Computed values

ditungsten nitride (W2N) (Pnnm, No. 58) by r2SCAN+SOC → formation enthalpy -0.04 eV per atom; vs experimental value: W2N (Fm-3m): formation enthalpy -17 kcal/mol (298 K)